Simulation summary

## Mg2CuGeO4 (space group Cm)
DFT-LDA results
D(E) averaged from about 0.2 eV below to about 0.2 eV above E$_F$: 0.338 states/eV per atom

## copper scandium oxide CuScO$_2$ (space group P4/mmm, #123)
GGA-PBE results
D(E) averaged from about 0.2 eV below to about 0.2 eV above E$_F$: 0.301 states/eV per atom
mean carrier speed at the Fermi energy: 5.095 10⁵ m/s

## cubic ZrN
RPBE results
D(E) averaged from about 0.2 eV below to about 0.2 eV above E$_F$: 0.348 states/eV per atom
mean carrier speed at the Fermi energy: 9.837 10⁵ m/s

## CrB-type CaSi
r²SCAN results
D(E) averaged from about 0.2 eV below to about 0.2 eV above E$_F$: 0.369 states/eV per atom
mean carrier speed at the Fermi energy: 3.570 10⁵ m/s
T$_m$: 1598 K
measured: melting point 1324 °C

## hafnium tungsten nitride HfWN$_2$ (space group P$\bar{6}$m2, #187), -1.5% uniaxial strain parallel to [1$\bar{1}$00]
GGA-PBE results
D(E) averaged from about 0.2 eV below to about 0.2 eV above E$_F$: 0.341 states/eV per atom

## platinum telluride PtTe (space group R$\bar{3}$m, #166)
r²SCAN results
D(E) averaged from about 0.2 eV below to about 0.2 eV above E$_F$: 0.461 states/eV per atom
mean carrier speed at the Fermi energy: 8.073 10⁵ m/s

## iron iodide FeI$_2$, nanosheet
MS2 results
D(E) averaged from about 0.2 eV below to about 0.2 eV above E$_F$: 0.916 states/eV per atom
spin polarisation near the Fermi level: -99.94 %
maximum spin magnetic moment on a single atom: 3.381 Bohr magnetons

## Ti2PtNiSi4 (space group Pm), +0.5% biaxial strain in the (010) plane
GGA-PBE results
D(E) averaged from about 0.2 eV below to about 0.2 eV above E$_F$: 0.605 states/eV per atom
strain-induced change in total energy: 0.475 meV atom⁻¹
mean biaxial stress (tension positive): 0.985 GPa

## α-Al
revTPSS results
D(E) averaged from about 0.2 eV below to about 0.2 eV above E$_F$: 0.388 states/eV per atom
mean carrier speed at the Fermi energy: 14.82 10⁵ m/s

## Ag3Cu3Sn2 (space group R3m)
GGA-PBE results
D(E) averaged from about 0.2 eV below to about 0.2 eV above E$_F$: 0.240 states/eV per atom

## δ-WN, +2.4% uniaxial strain parallel to [1$\bar{1}$00]
AM05 results
D(E) averaged from about 0.2 eV below to about 0.2 eV above E$_F$: 0.529 states/eV per atom
mean carrier speed at the Fermi energy: 6.851 10⁵ m/s

## tantalum molybdenum carbide Ta$_3$MoC$_4$ (space group Pm$\bar{3}$m, #221)
DFT-LDA results
D(E) averaged from about 0.2 eV below to about 0.2 eV above E$_F$: 0.413 states/eV per atom

## nickel sulfide NiS (space group Fm$\bar{3}$m, #225)
GGA-PBEsol results
D(E) averaged from about 0.2 eV below to about 0.2 eV above E$_F$: 0.658 states/eV per atom
mean carrier speed at the Fermi energy: 7.036 10⁵ m/s
Voigt–Reuss–Hill shear modulus: 53.72 GPa
VRH Young's modulus: 144.7 GPa
C$_{11}$: 311.1 GPa
C$_{12}$: 81.27 GPa

## Sc-Al compound Sc$_2$Al (space group P6$_3$/mmc, #194)
WC results
D(E) averaged from about 0.2 eV below to about 0.2 eV above E$_F$: 1.328 states/eV per atom

## WNiAl3 (space group I4mm)
PW91 results
D(E) averaged from about 0.2 eV below to about 0.2 eV above E$_F$: 0.643 states/eV per atom

## SnReS$_2$Se$_2$ (space group P3m1, #156)
PBE+D3(BJ) results
D(E) averaged from about 0.2 eV below to about 0.2 eV above E$_F$: 0.474 states/eV per atom